DFT results

HfZrSi3Ge (Cm, No. 8) (with the lattice vectors of HfTiSi3Ge) was studied in revTPSS, where its mean density of states in a window of roughly ±0.4 eV centred on EF equals 0.265 states/eV per atom.
Hf3NbO8 (P4/mmm, No. 123) was studied in r²SCAN (remark: doubtful), where its mean density of states in a window of roughly ±0.4 eV centred on EF equals 0.304 states/eV per atom.
Within LDA, Ge3Bi2Te6 (R3m, No. 160) (+1% biaxial strain in (0001), no Poisson relaxation) is found to have a mean density of states in a window of roughly ±0.4 eV centred on EF of 0.242 states/eV per atom, a strain energy per atom of 1.814 meV per atom and a mean in-plane stress (negative in compression) of 1.015 GPa.
ordered Zr0.5Ti0.5N (P2/m, No. 10) (uniaxially strained by +2.4% along [001]) was studied in LDA, where its mean density of states in a window of roughly ±0.4 eV centred on EF equals 0.374 states/eV per atom.
Mo3SnS8 (P-6m2, No. 187) ((0001) biaxial strain, ε = +0.5%) was studied in rev-vdW-DF2, where its mean density of states in a window of roughly ±0.4 eV centred on EF equals 0.086 states/eV per atom, its strain energy per atom equals 0.549 meV per atom and its mean in-plane stress (negative in compression) equals 1.178 GPa.
Within PBEsol, Sc2PtCdZn2 (Amm2, No. 38) is found to have a mean density of states in a window of roughly ±0.4 eV centred on EF of 0.746 states/eV per atom.
Ta2Nb2VMoN6 (P-6, No. 174) was studied in LDA, where its mean density of states in a window of roughly ±0.4 eV centred on EF equals 0.342 states/eV per atom.
Within PBE, TaAl5 (R-3c, No. 167) is found to have a mean density of states in a window of roughly ±0.4 eV centred on EF of 0.279 states/eV per atom.